Calculated properties

Ba2ZrTiO6 in P4/mmm, +2% uniaxial strain along [110], other dimensions held / DFT-LDA / avg. NN distance rNN 2.165 Å / shortest Zr nearest-neighbour distance 2.053 Å / first-shell Zr bond distance (max.) 2.111 Å
AlTa in P3m1 / TPSS (remark: doubtful: it includes the strain energy of another functional's geometry) / formation enthalpy 0.0 eV per atom; vs experiment: AlTa (phase not stated): formation enthalpy -19.2 kcal/mol (298 K)
C₂Ge₂HfSi₃ in P3m1 / rev-vdW-DF2 / average volume per atom 15 Å3/atom
Mg₂O₃Zn in P-6m2, [1-100] axis strained uniaxially by +1.2% / HSE06@PBE / calculated energy gap 3.5 eV